DFT results

At the r2SCAN meta-GGA level, ScMnCo (No. 99) shows a heat of formation of -0.19 eV per atom.
At the r2SCAN meta-GGA level, Al2SnS4 (No. 79) shows a heat of formation of -1.00 eV per atom.
According to r2SCAN+D4, Y2Cu2O2(OH)SeS (No. 160) has a heat of formation of -2.09 eV per atom.
According to r2SCAN meta-GGA, MgZrAs2 (P63mc) has a heat of formation of -1.01 eV per atom.
At the r2SCAN+rVV10 level, K2Hf6P3Te6 (P-31m) shows a heat of formation of -1.24 eV per atom.
At the r2SCAN+rVV10 level, C15 LaOs2 (No. 227) shows a heat of formation of -0.01 eV per atom.
At the r2SCAN meta-GGA level, Ce2Rh2O7 (No. 227) shows a heat of formation of -2.36 eV per atom.
At the r2SCAN meta-GGA level, Ba4O3 (No. 63) shows a heat of formation of -2.10 eV per atom.
At the r2SCAN+rVV10 level, Ru4Te7Se (No. 146) shows a heat of formation of -0.41 eV per atom.
At the r2SCAN meta-GGA level, AgF3 (No. 15) shows a heat of formation of -1.16 eV per atom.
At the HSEsol level, LiSr2SiF (No. 51) shows a heat of formation of -1.38 eV per atom.
According to r2SCAN0, Mg15NiO16 (No. 131) has a heat of formation of -2.18 eV per atom.